Computed values

r2SCAN, from the elastic constants run on GaSiO3 in #162 finished: v_L (polycrystal) = 7.92 km/s, transverse elastic wave velocity v_t of the polycrystalline material = 4.36 km/s, elastic Debye temperature = 630 K
r2SCAN, from the elastic constants run on cesium telluride CsTe4 in #14 finished: v_L (polycrystal) = 2.11 km/s, transverse elastic wave velocity v_t of the polycrystalline material = 1.16 km/s, elastic Debye temperature = 107 K